Task: estimate the r²SCAN+rVV10 result for the band of the antisymmetric Zn-O stretch of O bonded to Al and two Zn (one mode per cell) at the reacting site after the step O-AlCl2* + H2O → O-AlCl(OH)* + HCl (earlier: AlCl3 monomer binds at O-H and loses Cl as HCl) on amorphous InGaZnO₄ slab bearing 6.9 OH per square nanometer of surface (cell area 1.2 nm²) (remark: not checked against measurements; one small patch, and a learned potential made the glass; noisy force constants; the product may have lower forms).
Answer: IR band intensity per simulation cell (electric field along the surface normal) 3.9 km/mol

Task: estimate the hybrid DFT (HSE06) result for the Hᵢ–V_{N} complex in beta-silicon nitride [P6₃/m] (N site in a shell of 3 Si, mean radius 1.73 Å, charge states 0 and -1 with net moments of 0 μB and 1 μB respectively, the -1 state being metastable) (remark: one charge is never the lowest (negative U); such energies were too low in their lab check).
Answer: vertical emission energy for radiative electron capture at charge state 0 0.18 eV, vertical photoionization energy for electron emission from charge state -1 1.83 eV, vertical transition energy for radiative hole capture, initial charge state -1 3.94 eV and vertical optical ionization energy, hole to the valence band, initial charge state 0 5.59 eV

Task: estimate the DFT (r2SCAN) result for V_O with added N near the a-HfO₂/a-InGa₃Zn₂O₈ interface (in the amorphous HfO₂, 2.0 Å away from interface 1) (remark: one site in one model; includes a wider rearrangement of the stack; a lower state of another sort isn't counted; a lower structure may be missing; not checked against measurements).
Answer: E_bind of N (isolated-atom reference, positive = stable against loss of the atom), same charge +2 with and without the atom 1.35 eV

Q: What does r²SCAN+rVV10 with HSE06 band edges + a hydrogenic model with r²SCAN's band mass give for the point defect Zn_{Sb} in BiSbTe₃ [P2/m] (atomically ordered alloy, growth limit most favourable to defect formation, zinc and antimony chemical potentials of -1.07 and -0.33 eV, respectively, measured from the elements) (remark: an unsure finite-size correction; not checked against measurements)?
A: The E_form at the VBM (q = 0) is 0.75 eV.